Computed values

The reaction RuO4 → RuO3* + O* at a full inhibitor layer of methanesulfonic acid (bound by MeSO3H → CH3SO3* + ½ H2; 5.7 per nm²) on bare Ru(0001) (1.57 nm² cell, gas at 10 Pa) was studied in transition-state theory on rev-vdW-DF2//r2SCAN+rVV10 (remark: not checked against measurements; each molecule is taken to wait as the bound ion; from a constrained structure, not a true saddle; includes a rearrangement of the surface; its electronic state is in doubt; the adsorbed precursor is ionized, so this holds only at about one per cell; the inhibitors move aside, over an unknown barrier; the top may be a constrained point on the way into the layer; with estimated vibrations), where its log10 of the net rate per site in s⁻¹, ignoring competing reactions (150 °C) equals -18.3, its log10 of the net rate per site in s⁻¹, ignoring competing reactions (250 °C) equals -12.5 and its log10 of the net rate per site in s⁻¹, ignoring competing reactions (350 °C) equals -8.8.

Within transition-state theory on rev-vdW-DF2//r2SCAN+rVV10, the reaction [C6H6N]* + HfCl4 → Cl* + [C6H6N]HfCl3 at a full inhibitor layer of aniline (bound by aniline → C6H6N* + ½ H2; 4.5 per nm²) on clean TiN (100) facet (1.78 nm² cell, gas at 10 Pa) (remark: not checked against measurements; from a constrained structure, not a true saddle; in the adsorbed product the ligand only bridges to the surface; other bonds change too; the constraint may raise the top; with estimated vibrations) is found to have a log10 of the net rate per site in s⁻¹, ignoring competing reactions (150 °C) of -18.6, a log10 of the net rate per site in s⁻¹, ignoring competing reactions (250 °C) of -15.2 and a log10 of the net rate per site in s⁻¹, ignoring competing reactions (350 °C) of -12.9.

Within transition-state theory on rev-vdW-DF2//r2SCAN+rVV10, the reaction O-H* + AsH3 → O-AsH2* + H2 on amorphous Al2O3 with 7.2 OH per nm² (1.11 nm² cell, gas at 10 Pa) (remark: this method missed its lab check on sticking probabilities; a lower path may exist; a product has no bond to the surface, and might desorb; includes a surface proton's move; one patch of a glass that a learned potential made; the slab has a lower form) is found to have a log10 of the net rate per site in s⁻¹, ignoring competing reactions (150 °C) of -16.5, a log10 of the net rate per site in s⁻¹, ignoring competing reactions (250 °C) of -13.3, a log10 of the net rate per site in s⁻¹, ignoring competing reactions (350 °C) of -11.1 and a log10 of the net rate per site in s⁻¹, ignoring competing reactions (450 °C) of -9.5.

Within transition-state theory on rev-vdW-DF2//r2SCAN+rVV10, the reaction O-H* + Ru(EtCp)(dmpd) → O-Ru(dmpd)* + EtCpH (Ru(EtCp)(dmpd) = (2,4-dimethylpentadienyl)(ethylcyclopentadienyl)ruthenium) on amorphous HfO2 surface with an OH density of 6.7 nm⁻² (1.19 nm² cell, gas at 10 Pa) (remark: this method missed its lab check on sticking probabilities; crowded by its periodic images; one patch of a glass that a learned potential made; with estimated vibrations) is found to have a log10 of the net rate per site in s⁻¹, ignoring competing reactions (150 °C) of -12.4, a log10 of the net rate per site in s⁻¹, ignoring competing reactions (250 °C) of -10.4, a log10 of the net rate per site in s⁻¹, ignoring competing reactions (350 °C) of -9.1 and a log10 of the net rate per site in s⁻¹, ignoring competing reactions (450 °C) of -8.1.

Within transition-state theory on optB88-vdW//r2SCAN+rVV10, the reaction Mo(NtBu)2(NMe2)2 → Mo(NtBu)(NMe2)2* + NtBu* (Mo(NtBu)2(NMe2)2 = bis(tert-butylimido)bis(dimethylamido)molybdenum) at a full inhibitor layer of butanethiol (bound by BuSH → C4H9S* + ½ H2; 5.9 per nm²), less one molecule per cell, on clean (110) facet of Mo (1.54 nm² cell, gas at 10 Pa) (remark: not checked against measurements; a surface atom is drawn up, over an unknown barrier; from a constrained structure, not a true saddle; its electronic state is in doubt; the final products' energy is unknown; with estimated vibrations) is found to have a log10 of the net rate per site in s⁻¹, ignoring competing reactions (150 °C) of -69.7, a log10 of the net rate per site in s⁻¹, ignoring competing reactions (250 °C) of -57.6 and a log10 of the net rate per site in s⁻¹, ignoring competing reactions (350 °C) of -49.4.

The reaction [C5H7N2]* + Mo(CO)6 → [C5H7N2]Mo(CO)5* + CO at a full inhibitor layer of 1,3-dimethylimidazol-2-ylidene (bound by IMe → C5H7N2* + ½ H2; 3.4 per nm²) on clean (110) facet of W (1.48 nm² cell, gas at 10 Pa) was studied in transition-state theory on rev-vdW-DF2//r2SCAN+rVV10 (remark: not checked against measurements; from a constrained structure, not a true saddle; the final products' energy is unknown; with estimated vibrations), where its log10 of the net rate per site in s⁻¹, ignoring competing reactions (150 °C) equals -40.2, its log10 of the net rate per site in s⁻¹, ignoring competing reactions (250 °C) equals -33.0 and its log10 of the net rate per site in s⁻¹, ignoring competing reactions (350 °C) equals -28.1.

The reaction iPrOH → OiPr* + H* (by O-H scission, opening one of the surface's Si-N bonds; iPrOH = isopropanol) on amorphous Si3N4 with 4.3 NH2 and 4.3 NH per nm² (1.16 nm² cell, gas at 10 Pa) was studied in transition-state theory on rev-vdW-DF2//r2SCAN+rVV10 (remark: this method missed its lab check on sticking probabilities; its edge-sharing tetrahedra may be unusually reactive; one patch of a glass that a learned potential made; the product can fall back, so it assumes a further step that takes 1 s; the slab has a lower form), where its log10 of the net rate per site in s⁻¹, ignoring competing reactions (150 °C) equals -6.5, its log10 of the net rate per site in s⁻¹, ignoring competing reactions (250 °C) equals -5.5, its log10 of the net rate per site in s⁻¹, ignoring competing reactions (350 °C) equals -5.7 and its log10 of the net rate per site in s⁻¹, ignoring competing reactions (450 °C) equals -6.7.

Within transition-state theory on HSE06-D3(BJ)//r2SCAN+rVV10, the reaction [C5H13O2Si]* + Ru(tmm)(CO)3 → [C5H13O2Si]Ru(tmm)(CO)2* + CO (Ru(tmm)(CO)3 = tricarbonyl(trimethylenemethane)ruthenium) at a full inhibitor layer of trimethoxy(propyl)silane (bound by Si(nPr)(OMe)3 + H* → SiC5H13O2* + CH4O; 2.0 per nm²) on amorphous TiO2 surface with an OH density of 4.1 nm⁻² (1.46 nm² cell, gas at 10 Pa) (remark: not checked against measurements; an unconfirmed saddle; one patch of a glass that a learned potential made; with estimated vibrations) is found to have a log10 of the net rate per site in s⁻¹, ignoring competing reactions (150 °C) of -14.2, a log10 of the net rate per site in s⁻¹, ignoring competing reactions (250 °C) of -11.7 and a log10 of the net rate per site in s⁻¹, ignoring competing reactions (350 °C) of -9.9.

The reaction [C6H6N]* + CoCp2 → C5H5* + [C6H6N]Co(C5H5) (CoCp2 = bis(cyclopentadienyl)cobalt) at a full inhibitor layer of aniline (bound by aniline → C6H6N* + ½ H2; 5.4 per nm²) on clean (111) facet of Cu (1.48 nm² cell, gas at 10 Pa) was studied in transition-state theory on rev-vdW-DF2//r2SCAN+rVV10 (remark: not checked against measurements; a surface atom is drawn up, over an unknown barrier; an inhibitor lifts off the surface, over an unknown barrier; from a constrained structure, not a true saddle; the final products' energy is unknown; with estimated vibrations), where its log10 of the net rate per site in s⁻¹, ignoring competing reactions (150 °C) equals -32.2, its log10 of the net rate per site in s⁻¹, ignoring competing reactions (250 °C) equals -26.3 and its log10 of the net rate per site in s⁻¹, ignoring competing reactions (350 °C) equals -22.3.

The reaction O-H* + MoO2Cl2 → O-MoO2Cl* + HCl at a full inhibitor layer of pivalic acid (bound by tBuCOOH + OH* → C5H9O2* + H2O; 2.8 per nm²), less one molecule per cell, on amorphous SiO2 surface with an OH density of 4.1 nm⁻² (1.45 nm² cell, gas at 10 Pa) was studied in transition-state theory on HSE06-D3(BJ)//r2SCAN+rVV10 (remark: not checked against measurements; one patch of a glass that a learned potential made; the slab has a lower form; with estimated vibrations), where its log10 of the net rate per site in s⁻¹, ignoring competing reactions (250 °C) equals -0.9, its log10 of the net rate per site in s⁻¹, ignoring competing reactions (400 °C) equals -0.9 and its log10 of the net rate per site in s⁻¹, ignoring competing reactions (550 °C) equals -0.9.

The reaction [C2H5O]* + Hf(NMe2)4 → NMe2* + [C2H5O]Hf(NMe2)3 (Hf(NMe2)4 = tetrakis(dimethylamido)hafnium) at a full inhibitor layer of ethanol (bound by EtOH + OH* → C2H5O* + H2O; 4.5 per nm²), less one molecule per cell, on hydroxylated m-ZrO2(-111) with 4.5 bridging OH/nm² (1.33 nm² cell, gas at 10 Pa) was studied in transition-state theory on ωB97M-V//r2SCAN+rVV10 (remark: not checked against measurements; a higher saddle may lie on the way; no saddle was found; the products lie above the transition state; with estimated vibrations), where its log10 of the net rate per site in s⁻¹, ignoring competing reactions (150 °C) equals -21.8, its log10 of the net rate per site in s⁻¹, ignoring competing reactions (250 °C) equals -17.1 and its log10 of the net rate per site in s⁻¹, ignoring competing reactions (350 °C) equals -13.9.

The reaction Hf(NMe2)4 → Hf(NMe2)3* + NMe2* (Hf(NMe2)4 = tetrakis(dimethylamido)hafnium) at a full inhibitor layer of butylphosphonic acid (bound by BuPO3H2 + OH* → PC4H10O3* + H2O; 5.6 per nm²), less one molecule per cell, on Cu2O(100) with 5.6 bridging OH per nm² (a model of copper's native oxide) (1.43 nm² cell, gas at 10 Pa) was studied in transition-state theory on optB88-vdW//r2SCAN+rVV10 (remark: not checked against measurements; from a constrained structure, not a true saddle; the final products' energy is unknown; the reference layer relaxed to a lower form; with estimated vibrations), where its log10 of the net rate per site in s⁻¹, ignoring competing reactions (150 °C) equals -92.7, its log10 of the net rate per site in s⁻¹, ignoring competing reactions (250 °C) equals -76.0 and its log10 of the net rate per site in s⁻¹, ignoring competing reactions (350 °C) equals -64.6.